DFT results

We ran DFT (r2SCAN) on InScO3 (Ibca) and found that its calculated minimum vertical gap between the valence and conduction bands is 3.05 eV.
We ran r2SCAN+rVV10 on ordered Ga0.875Al0.125As (F-43m) and found that its calculated energy band gap is 1.11 eV.
When the (001) surface of Nb2S (C2/m) is calculated with r2SCAN+rVV10, the surface energy γ is 1.13 J/m2.
We ran hybrid DFT (HSE06) on γ-Mo4O11 (Pnma) and found that its crystal density is 4.12 g/cc.